rev-vdW-DF2 gives the sublimation 1/2 Al2(NHtBu)2(NMe2)4(s) → AlC8H22N3(g) (molecular crystal, space group P21/c, Z = 2 in the primitive cell) (remark: this method missed its lab check on differences between like compounds; probably too high, as the crystal has no thermal expansion or disorder) a ΔS<sub>subl</sub> (T = 298 K, P = 1 bar) of 246 J/(mol K).
rev-vdW-DF2 predicts that solid Fe(C5H7O3)3 (C5H7O3 has SMILES COC(=O)C=C(C)[O-]) (molecular crystal, space group P-1, 2 formula units per primitive cell, hypothetical packing copied from the Al analogue) (remark: this method missed its lab check on differences between like compounds; probably too high, as the crystal has no thermal expansion or disorder) has a ΔS<sub>subl</sub> (T = 298 K, P = 1 bar) of 276 J/(mol K).
rev-vdW-DF2 gives the sublimation 1/2 Ga2(C6H14NO)2(Me)4(s) → GaC8H20NO(g) (C6H14NO has SMILES CC(C)N([O-])C(C)C) (molecular crystal, P-1, Z = 1 per primitive cell, hypothetical packing taken from the Al analogue) (remark: this method missed its lab check on differences between like compounds; probably too high, as the crystal has no thermal expansion or disorder) a ΔS<sub>subl</sub> (T = 298 K, P = 1 bar) of 251 J/(mol K).
rev-vdW-DF2 gives solid In(C8H18PS2)3 (C8H18PS2 has SMILES CC(C)CP(=S)([S-])CC(C)C) (molecular crystal, space group R-3, 2 formula units per primitive cell) (remark: this method missed its lab check on differences between like compounds; probably too high, as the crystal has no thermal expansion or disorder) a ΔS<sub>subl</sub> (T = 298 K, P = 1 bar) of 287 J/(mol K).
rev-vdW-DF2 gives solid Cu(C5H2F7N2)2 (C5H2F7N2 has SMILES N=C(C(F)=C([NH-])C(F)(F)F)C(F)(F)F) (molecular crystal, space group P42/n, Z = 4 in the primitive cell) (remark: this method missed its lab check on differences between like compounds; probably too high, as the crystal has no thermal expansion or disorder) a ΔS<sub>subl</sub> (T = 298 K, P = 1 bar) of 218 J/(mol K).